DFT results

Task: estimate the EAM (force field) result for the (100) surface of MgZr in P4/nmm (9.2 Å film).
Answer: surface energy 1.18 J m-2

Task: estimate the r2SCAN+SOC result for Nb2Ti2C3 (0 0 1) in C2/m (film thickness 15.8 Å) (remark: doubtful: it includes the strain energy of another functional's geometry).
Answer: surface energy 2.57 J m-2

Task: estimate the PBEsol result for Ti2HfO (1 0 0) in Cmmm (film thickness 9.2 Å).
Answer: surface energy 2.05 J m-2

Q: What does HSEsol+SOC give for the (100) surface of Ni3Cu2Ga in Cmmm (3.7 Å film) (remark: doubtful: it includes the strain energy of another functional's geometry)?
A: The surface energy is 2.01 J m-2.